compound & symmetry & case & theory & remark & result & experimental value \\
\hline
NbZr$_{3}$S$_{8}$ & #166 & neutral point defect v$_{S}$ (next to 3 Zr), 24 atoms/cell & HSE06 & - & DOS near E$_{F}$ (about ±0.4 eV) 0.405 states/eV per atom & - \\
In$_{2}$Au$_{3}$Sb(010) surface & #63 & d$_{slab}$ = 11.1 Å & r²SCAN & - & mean NN distance 2.791 angstrom; height difference between the highest and lowest nuclei in the film 9.875 angstrom; minimum interatomic distance 2.705 angstrom & - \\
Au$_{2}$Nb$_{3}$(110) surface & #139 & d$_{slab}$ = 7.2 Å & r2SCAN+SOC & doubtful: it includes the strain energy of another functional's geometry & specific surface energy 1.9 J/m² & - \\
NiPtBa$_{6}$ & #163 & - & BEEF-vdW & - & calculated band gap 0.0 eV & - \\
Au5GaSn4 & P1 & neutral Au vacancy (site 4 of 5), 30-atom cell & r2SCAN+rVV10 & - & DOS near E$_{F}$ (about ±0.4 eV) 0.384 states/eV per atom & - \\
BiLa$_{6}$Sb$_{3}$Te$_{2}$ & #2 & point defect Y$_{La}$ (next to 1 Bi, 3 Sb and 2 Te), on 1 of 18 sublattice sites & r2SCAN+SOC & doubtful: it includes the strain energy of another functional's geometry & substitution energy 0.5 eV & - \\
NiPt$_{6}$FeMn & #42 & - & r²SCAN & - & magnetization M 1.1 μB per atom & - \\
HfGeSi2O8 & Immm & neutral Si vacancy, 48-atom cell & DD-RSH-CAM & - & calculated E$_{LUMO}$ − E$_{HOMO}$ 1.897 eV; maximum local spin moment 0.755 μ_B & - \\
V$_{2}$ZrHf$_{2}$Se$_{10}$ & #12 & - & r2SCAN+D3(BJ) & - & unit-cell edge length a 13.77 angstrom; unit-cell edge length b 3.636 angstrom; length of lattice vector c 13.96 angstrom; lattice angle β of the conventional cell 91.37 ° & - \\
LuAlB2O6 & R-3 & Cl substituting for O, 1 in 24 & HSE06 & - & calculated widest DOS gap near the Fermi level E$_{F}$ 3.919 eV; calculated E$_{LUMO}$ − E$_{HOMO}$ 2.677 eV; cell spin magnetic moment 1 μ_B; maximum local spin moment 0.178 μ_B & - \\
IrSr$_{2}$Ge & #38 & - & PBEsol & - & volume 27 Å3/atom & - \\
rock-salt ZrN & Fm-3m & - & v2-sregTM & - & calculated band gap 0.0 eV & band gap = 0 eV (NaCl type, a metal, no gap) \\
Ga$_{6}$ZnMg$_{5}$ & #71 & - & HISS & - & calculated band gap 0.0 eV & - \\
RbCdSbBr2Cl4 & C2 & - & PET-OMat-S (machine-learned potential) & - & bulk modulus B 12 GPa & - \\
Pd2GeSi & P21 & (100) surface, 4.9 Å film & r2SCAN+rVV10 & - & WF 4.6 eV & - \\
Ti$_{2}$HfC & #65 & - & mBEEF & doubtful: it includes the strain energy of another functional's geometry & ΔH$_{f}$ -0.5 eV per atom & - \\